Calculations on tetragonal AuNb5 (P4/mmm) with PBEsol (remark: without LO-TO splitting) yield an ω_max(Γ) of 225 cm^-1.
With PBEsol, we obtain for rhombohedral GaLa4Mg3 (R-3m) (+1.5% uniaxial deformation along [1-100]) (remark: without LO-TO splitting) an ω_max(Γ) of 208 cm^-1.
With r2SCAN, we obtain for cubic NZn (F-43m) (at the lattice parameters of CoN) (remark: without LO-TO splitting) an ω_max(Γ) of 621 cm^-1.
With PET-OMAD-S (machine-learned potential), we obtain for rhombohedral CdHg2Se5Zn2 (R3m) (+2.4% (0001) biaxial strain) (remark: without LO-TO splitting) an ω_max(Γ) of 218 cm^-1.
With PBEsol, we obtain for Ca2Y2AgAuTe6 (Amm2) (+1% biaxial strain in the (001) plane) (remark: without LO-TO splitting) an ω_max(Γ) of 176 cm^-1.
Calculations on orthorhombic Ba6GeO2Si (Imm2) (under an applied pressure of 2 GPa) with r2SCAN (remark: without LO-TO splitting) yield an ω_max(Γ) of 329 cm^-1.
With HSE06, we obtain for cubic CFe3Pd (Pm-3m) (remark: without LO-TO splitting) an ω_max(Γ) of 734 cm^-1.
With PBEsol, we obtain for tetragonal CaPb2SnTe4 (P4/mmm) (+2.4% (001) biaxial strain) (remark: without LO-TO splitting) an ω_max(Γ) of 153 cm^-1.